First-principles data

Within r2SCAN, N_O with added H near the a-Al2O3/a-InGa3Zn2O8 interface (a-InGa3Zn2O8 side of interface 1, d = 2.5 Å) (remark: one site in one model; includes a wider rearrangement of the stack; not checked against measurements) is found to have an E_b (positive if bound) vs. interstitial H 5.5 Å into amorphous InGa3Zn2O8, E_F at the conduction band minimum of amorphous InGa3Zn2O8 of 0.63 eV.